Calculated properties

Task: estimate the r2SCAN result for ScPt2Zn3 (space group P6/mmm) (-0.5% biaxial strain in the (0001) plane).
Answer: strain component in the direction normal to (0001) 0.353 %

Task: estimate the r2SCAN result for ilmenite-type O3SnZn (+3% biaxial strain in the (0001) plane).
Answer: strain component in the direction normal to (0001) -2.490 %